[r²SCAN] Sc2Pd2Sn (R-3m), (0001) surface, 9.8 Å film: mean distance to the nearest neighbour = 2.762 Å, distance between the film's outermost nuclei = 8.261 Å, shortest distance between two atoms = 2.736 Å
[r²SCAN] CN2Nb6(10-10) (P-31m), t_film = 9.2 Å: mean distance to the nearest neighbour = 2.103 Å, distance between the film's outermost nuclei = 7.658 Å, shortest distance between two atoms = 2.000 Å
[r²SCAN] La6PtZn5(100) (Cmmm), t_film = 7.8 Å: mean distance to the nearest neighbour = 3.107 Å, distance between the film's outermost nuclei = 5.349 Å, shortest distance between two atoms = 2.855 Å
[r²SCAN] AlHf8(001) (I4/mmm), t_film = 8.5 Å: mean distance to the nearest neighbour = 2.961 Å, distance between the film's outermost nuclei = 6.388 Å, shortest distance between two atoms = 2.918 Å